Compound	Space group	System	Theory	Remark	Principal ¹³⁷Ba hyperfine value (smallest in size) [MHz]	Principal ¹³⁷Ba hyperfine value (middle in size) [MHz]	Principal ¹³⁷Ba hyperfine value (largest in size) [MHz]
monoclinic HfO2	P21/c	Ba on Hf's site next to Ti on Hf's site, charge -1, spin 1/2, about C1 symmetry, nucleus: Ba with 8 O at 2.37 to 3.14 Å, part of the defect, 4.39 Å from the atom with the most spin	HSE	this charge is never the stable one; the isotropic part lacks core polarization	34.3	34.8	78.4